Calculations on tetrakis(dimethylamido)hafnium adsorbed on a full inhibitor layer of CF3C2H4SH (bound by CF3C2H4SH + OH* → C3H4SF3* + H2O; 3.3 per nm²) on amorphous HfO2 with 6.7 OH per nm² (1.19 nm² cell) with r2SCAN+rVV10 (remark: one patch of a glass that a learned potential made) yield a shortest distance from the molecule's H to an inhibitor's H of 2.03 Å, a height of the precursor's Hf above the undisturbed layer's top heavy atom of 0.1 Å and a net Bader charge of the adsorbed molecule of 0.03 e.